First-principles data

r2SCAN predicts that MnCs₃H₅ (space group I4/mcm) has a largest atomic moment of 3.44 μB, a magnetisation of 0.00 T and a lead of parallel spins over the best other order of -7 meV per magnetic atom. r2SCANh predicts that TiCrNiS₄ (space group Cm) has a theoretical band gap of 0.94 eV.